Calculations on tetragonal Rh2MgLa (P4/mmm, #123) with r2SCAN yield a density of electronic states at εF of 0.31 per eV per atom.

Calculations on CuGaCrSe4 (P4122) with r2SCAN yield a density of electronic states at εF of 0.54 per eV per atom.